DFT results

## CW (No. 187), (0001)-oriented surface, WC-type, 17.0 Å thick slab, relaxed (1×1) surface cell, cleaved between atomic layers 1.42 Å apart, opposite faces C- and W-terminated, topmost C atom of the C-terminated face
r2SCAN meta-GGA results
out-of-plane displacement Δz from the bulk site (positive outward): -0.27 angstrom
magnitude of the lateral shift from the unrelaxed bulk position: 0.00 angstrom
QTAIM atomic charge: -0.91 e
d_min(C-W): 1.999 angstrom

## O⁺ fragment ion production via e⁻ + ZrOF → ZrF + O⁺ + 2e⁻ in the gas phase
PBE0-D3(BJ)//ωB97X-D3(BJ) results
remark: not checked against measurements; a ground state's spin is unsure
thermochemical threshold at 0 K: 21.58 eV

## rutile GeO2 (P42/mnm), As on Ge's site next to a vacancy of O, in its lowest form at each charge
HSE06 hybrid DFT results
remark: the pair may not be bound; its two charges lie on unlike sites or axes; not checked against measurements
(+/3+) level relative to the valence band maximum: 1.53 eV
d(E_T − E_V)/dp, +3/+1 level: -4 meV/GPa
pressure derivative of the (+3/+1) level depth below the conduction-band minimum: 57 meV/GPa

## layered hexagonal Al0.75Sc0.25N doped with 8.33 cat% B, held flat, fully relaxed, single Al32Sc12B4N48 SQS
r2SCAN meta-GGA results
remark: not checked against measurements
lattice constant a: 3.352 angstrom
lattice parameter c: 4.356 angstrom

## gaseous NiCp(allyl), name: (allyl)(cyclopentadienyl)nickel
PBE0-D3(BJ)//ωB97X-D3(BJ) results
remark: not checked against measurements; the double hybrid and the other functionals disagree
vertical IP: 6.81 eV
vertical photodetachment energy of the anion: 1.03 eV

## Te on Se's site in free-standing monolayer 1T-PtSe2
HSE06 hybrid DFT results
favored charge state with the Fermi energy at the gap centre: 0.00 e
lone stable charge state: 0.00 e

## Cl_O in a-In2O3, O site with original O–In bond lengths of 2.05, 2.11, 2.20 and 2.23 Å, E_F at the CBM, referenced to ½Cl2 and ½O2
HISS results
remark: a learned potential made the glass; not checked against measurements; one site in one model
E_form, charge state +1: 2.42 eV

## amorphous Al2O3 on an amorphous InGaZnO4 substrate, Al atom (bonded to 4 O at 1.77 to 1.96 Å and 1 F at 1.78 Å; bonded to the added F; 3.3 Å into the amorphous Al2O3 from the interface) at an O vacancy with added 2 F (charge 0; 5.6 Å into the amorphous Al2O3 from the interface) in a stack
HSE06 ΔSCF results
remark: atoms' shifts narrowly missed their lab check; one small model of the interface; the frozen core made Al's shifts 12% off in test molecules
Al 2p BE shift vs. the same atom without the defect: 0.50 eV

## isolated neutral Ne–Si diatomic system, lowest potential curve found, separated-atom asymptote set to zero
scalar-relativistic ωB97M-V results
remark: not checked against measurements
E_int at R = 0.35 Å: 942.1 eV
E_int at R = 0.4 Å: 673.8 eV
E_int at R = 0.45 Å: 500.4 eV
E_int at R = 0.5 Å: 385.4 eV
E_int at R = 0.6 Å: 249.1 eV
E_int at R = 0.7 Å: 149.0 eV

## rearranged form of bare β-Ga2O3(010), after adsorbing 0.7 HF per nm², reaction HF(g) → HF(surface, split or whole), 1.37 nm² cell
rev-vdW-DF2//r²SCAN+rVV10 results
remark: not checked against measurements; a rebuilt layer, which a real surface needn't reach
cumulative average reaction energy up to this coverage, starting from zero: -2.14 eV

## molecule of N2 occupying an interstice of a low-density amorphous InGaZnO4 network (mass density 5.53 g/cm³), site beside a cavity, molecular N2 when q = 0, no metal–N bond at either end, n-type limit with E_F at the CBM, vs. N2 gas
HISS results
remark: a learned potential made the glass; not checked against measurements; without dispersion; one site in one model
E_form, charge state 0: 0.04 eV

## monoclinic HfO2, Y_Hf defect, charge state -1
DFT (PBEsol) results
d(Y–O) for the 4th nearest O atom: 2.26 angstrom
bond-stretching force constant k between Y and its 4th closest O atom: 3.3 eV/Å²
d(Y–O) for the 5th nearest O atom: 2.28 angstrom
bond-stretching force constant k between Y and its 5th closest O atom: 3.1 eV/Å²
d(Y–O) for the 6th nearest O atom: 2.30 angstrom
bond-stretching force constant k between Y and its 6th closest O atom: 2.1 eV/Å²

## acetone adsorbed on bare anatase TiO2(101), molecular adsorption, coverage 0.86 nm⁻²
r²SCAN+rVV10 results
net atoms-in-molecules (Bader) charge on the adsorbate: 0.06 e
ΔE_vac on adsorption: -1.09 eV

## the reaction Al(Me-amd)Cl* → AlCl* + Me-amd* on Al/Co-terminated CoAl(110), Me-amd: N,N'-dimethylacetamidinate
rev-vdW-DF2 results
stretched Al-N bond length in the TS geometry (bond breaking): 2.66 angstrom
imaginary frequency of the transition state (magnitude, rigid slab): 57 cm-1
net adsorbate charge at the transition state from Bader analysis: 0.03 e
ZPE correction to the forward barrier: 0.00 eV

## near-interface O vacancy in SiO2/4H-SiC(11-20), 2.2 Å from interface 2 in a-SiO2, coordinated by 2 Si
HSE06 hybrid DFT results
remark: one site in one model; not converged with the cell's size; this method missed its lab check
effective correlation energy U for defect charge q = +1: -2.13 eV

## Σ51 (772)[1-10] symmetric tilt grain boundary in bcc Nb
r2SCAN meta-GGA results
remark: not checked against measurements; may depend on the cell's size
work of separation (W_sep): 3.76 J m-2

## scission of surface-bound W(C2H5)F4 into surface-bound WF4 and C2H5 on W(110)
optB88-vdW//rev-vdW-DF2 results
remark: this method puts whole depositions too far uphill
reaction energy relative to isolated adsorbed species, without coadsorbate interactions: -0.63 eV

## the reaction CH2CCHC(CH2)O* → CH2C(O)CHCCH* + H* on Sc/Si-terminated ScSi(010) (axes c < a < b)
harmonic transition-state theory on optB88-vdW//rev-vdW-DF2 results
remark: the same calculation in rev-vdW-DF2 missed its lab check on barriers
lg(k_fwd/s⁻¹) at 200 °C: 1.1
lg(k_fwd/s⁻¹) at 300 °C: 3.1
lg(k_fwd/s⁻¹) at 400 °C: 4.5
300 °C reverse rate constant per site at unit coverages, log10(k/s⁻¹): 3.2

## HfO2:Si (Pca2₁, Si on 6.25% of cation sites), (001) epitaxial film, -1% biaxial strain, alloy modeled by one Hf30Si2O64 SQS
r²SCAN+rVV10 results
volume/cation: 32.50 Å^3
average polar anion displacement relative to the fluorite structure: 0.232 angstrom
(σ_xx + σ_yy)/2 with z along the plane normal, tensile positive: -4.2 GPa

## reaction Ni(acac)2(g) + 2/3 Si3H8(g) → NiSi2(s) + 3 C2H2(g) + 4 CO(g) + 20/3 H2(g), acac: acetylacetonate
rev-vdW-DF2 results
remark: this method missed its lab check, putting depositions too far uphill
electronic energy of reaction: 11.83 eV
Δ_rG at 200 °C, p_i = 1 bar for every gas: 2.39 eV
Δ_rG at 300 °C, p_i = 1 bar for every gas: 0.74 eV
Δ_rG at 400 °C, p_i = 1 bar for every gas: -0.93 eV

## atomic O adsorbed on Mo(110) precovered with 11.4 O per nm², 1.75 nm² cell
r²SCAN+rVV10//rev-vdW-DF2 results
remark: the same calculation in rev-vdW-DF2 missed its lab check on clean surfaces; the layer rearranges into a lower form than its reference
E_form using H2O gas and H2 gas as references: -1.12 eV

## cyclo[C(C(C)(CH3))CHCHC(C)CHCH]* + O* → cyclo[C(C(C)(CH3))CHCC(C)CHCH]* + OH* on Ru(10-11)
harmonic transition-state theory on optB88-vdW//rev-vdW-DF2 results
remark: the same calculation in rev-vdW-DF2 missed its lab check on barriers
lg(k_f/s⁻¹) at 200 °C, site-normalised, unit coverages: -3.3
lg(k_f/s⁻¹) at 300 °C, site-normalised, unit coverages: -0.4
lg(k_f/s⁻¹) at 400 °C, site-normalised, unit coverages: 1.6
300 °C reverse rate constant per site at unit coverages, log10(k/s⁻¹): 5.4

## Si, Ag_Si defect, charge -1, spin 1, about C3v symmetry, nucleus: Si with 4 Si at 2.35 to 2.36 Å, 3.85 Å from the atom with the most spin, mean of 6 alike
PBEsol on HSE06 geometries results
remark: the ground state is unsure; the isotropic part lacks core polarization
²⁹Si isotropic hyperfine coupling constant: -4.89 MHz
anisotropic ²⁹Si hyperfine constant b (A∥ = a + 2b): -1.69 MHz

## a-Al2O3 with a surface OH coverage of 7.2 per nm², tetrakis(ethylmethylamido)hafnium adsorbed, slab cell with a surface area of 2.22 nm²
transition-state theory on r²SCAN+rVV10 results
remark: not checked against measurements; includes a surface proton's move; one patch of a glass that a learned potential made; the slab has a lower form
Arrhenius activation energy for molecular desorption (250 °C): 1.51 eV
log10 of the frequency factor for molecular desorption in s⁻¹ at 250 °C: 22.4
log10 of the molecular desorption rate constant in s⁻¹ at 150 °C: 4.4
log10 of the molecular desorption rate constant in s⁻¹ at 250 °C: 7.9
log10 of the molecular desorption rate constant in s⁻¹ at 350 °C: 10.2
log10 of the molecular desorption rate constant in s⁻¹ at 450 °C: 11.8

## free-standing (011) slab of polar orthorhombic (Pca21) ZrO2 with 8 cation layers, polar axis ∥ c, double-sided H2O adsorption at 4 per 38 Å² per face
one-shot HSE06 on r²SCAN+rVV10 orbitals and geometries results
remark: the same calculation in r2SCAN+rVV10 missed its lab check; includes the effect of the field from its faces' net charge; rough, as the bare film leaves this phase
ΔE_ads per H2O vs. the bare slab (exothermic if negative): -0.815 eV

## α-cristobalite SiO2 (101) with silanol number α_OH = 4.9 nm⁻² (single silanols), surface O atom (bonded to Si, and to Si of the adsorbate; 0.1 Å above the adsorbate-free surface's top heavy atom) beside the adsorbed product of the step O-SiMe2(NMe2)* + N2O → O-SiMe(NMe2)(OMe)* + N2 (earlier: SiMe2(NMe2)2 binds at O-H and loses NMe2 as HNMe2), surface coverage 0.61 nm⁻²
r²SCAN ΔSCF on r²SCAN+rVV10 geometries results
remark: its lab check passed, but had no case like this; the product may have lower forms
O 1s BE (vs. E_vac of the adsorbate-free surface, one-point calibration to experiment): 537.95 eV
oxygen 1s core-electron binding energy shift (ΔCEBE) from the same level in the substrate: -0.02 eV
initial-state term of ΔE_B(O 1s) relative to the substrate line: 0.01 eV
O 1s final-state shift vs. the substrate line: -0.03 eV

## V_O–N complex near the a-Al2O3/a-In3GaZn2O8 interface, 5.2 Å from interface 1 on the amorphous Al2O3 side
r2SCAN meta-GGA results
remark: one site in one model; a nearby site is lower; a lower state of another sort isn't counted; a lower structure may be missing; not checked against measurements
nitrogen binding energy (positive when bound, relative to the free atom) for E_F at the top of the valence band of amorphous In3GaZn2O8: 1.71 eV
E_bind of N (isolated-atom reference, positive = stable against loss of the atom), E_F at mid-gap of amorphous In3GaZn2O8: 2.46 eV
detachment energy of nitrogen as a free atom when the Fermi level lies at the conduction band edge of amorphous In3GaZn2O8: 3.65 eV

## h-BN (P63/mmc), Sb on B's site, with the pure elements as reservoirs
rev-vdW-DF2 with HSE06 band edges results
remark: not converged with the cell's size; not checked against measurements
formation energy ΔE_f with the Fermi level at the center of the bandgap: 6.51 eV
preferred defect charge q with the electron chemical potential at mid-gap: 0.00 e

## O vacancy near the interfaces of Hf0.5Zr0.5O2 over SiO2 on Si(001), 0.4 Å into the amorphous SiO2 from interface 3, the second interface of SiO2 with Hf0.5Zr0.5O2, at a site bonded to 1 Hf + 1 Si + 1 Zr
HSE06 hybrid DFT results
remark: one site in one model
total spin magnetization in charge state +2: 0.00 μ_B
shortest Si-Zr distance across the vacancy in charge state +2: 3.67 angstrom

## gas-phase reaction CoCp(CO) + B(OH)(OSiH3)2 → CoH(OB(OSiH3)2)Cp(CO), second reactant: a molecular model of boron's hydroxyl; surface modeled: silica
PW6B95-D3(BJ)//ωB97X-D3(BJ) results
remark: not checked against measurements
enthalpy change from reactants to products at 298 K: 31.6 kJ mol⁻¹

## GaN, Ge_Ga-H_i pair, μ_tot(q = +1) = 1 μB, μ_tot(q = 0) = 0 μB, q = 0 in a metastable atomic configuration
DD-r²SCAN results
remark: one charge is never the lowest (negative U); the pair isn't bound at some charges
(0/+) level relative to the valence band maximum: 2.75 eV
(0/+) level's depth below the conduction band minimum: 0.94 eV

## OsO2 (P42/mnm), r2SCAN structure
PBEsol + Boltzmann transport with a constant relaxation time results
remark: the same calculation in r2SCAN missed its lab check on Hall coefficients for a constant mean free path; a component's sign depends on the scattering that is assumed
weak-field ordinary Hall coefficient at 295 K with the magnetic field along the a axis: 0.576 ×10⁻¹⁰ m³/C
R_H (ordinary, B → 0, B ∥ c, T = 295 K, negative if electron-like): -1.16 ×10⁻¹⁰ m³/C
orientation-averaged normal Hall coefficient at 295 K (low field, negative for n-type conduction): -0.004 ×10⁻¹⁰ m³/C